First-principles data

BeSi₄O₉ (Aem2); HSE06 with spin-orbit coupling where it matters, over all directions; electron band mass 0.52 mₑ
Ga2Ge2O7 (P21/c); r2SCAN, without spin-orbit coupling, over all directions; electron band mass 0.32 mₑ
CdMg₃O₄ (Cmmm); HSE06 with spin-orbit coupling where it matters, over all directions; electron band mass 0.32 mₑ
Ruddlesden–Popper Al₂Pr₂SrO₇; r2SCAN+rVV10; electron band mass 0.60 mₑ
SiC (Pnnm); r2SCAN, without spin-orbit coupling, over all directions; electron band mass 0.37 mₑ; vs measured: SiC (phase not stated): electron mass = 0.6 m_e
Ba3Sn2O7 (I4/mmm); HSE06 with spin-orbit coupling where it matters, over all directions; electron band mass 0.38 mₑ
Al₂GaBeGeN₅ (Cmc2₁); HSE06 with spin-orbit coupling where it matters, over all directions; electron band mass 0.32 mₑ
MgZnO2 (Pmmn); r2SCAN, without spin-orbit coupling, over all directions; electron band mass 0.31 mₑ
AsS₃ (P321); r2SCAN+rVV10, without spin-orbit coupling, over all directions; electron band mass 1.88 mₑ
Zn₃B₄O₉ (Cmm2); r2SCAN; electron band mass 0.46 mₑ
GaVI3 (R3c); r2SCAN+rVV10; electron band mass 1.95 mₑ
Be₃TeSe₂ (Cmc2₁); r2SCAN+rVV10, without spin-orbit coupling, over all directions; electron band mass 0.39 mₑ
CdBrCl (Pnma); r2SCAN+rVV10; electron band mass 0.32 mₑ
ZnBa₂As₂S₆ (P2₁); r2SCAN, over all directions; electron band mass 0.56 mₑ
ferroelectric TaLiO₃ (R3c); r2SCAN+rVV10, without spin-orbit coupling, over all directions; electron band mass 1.37 mₑ
celestine (SrSO₄), carriers: electrons; HSE06 with spin-orbit coupling where it matters, over all directions; electron band mass 0.49 mₑ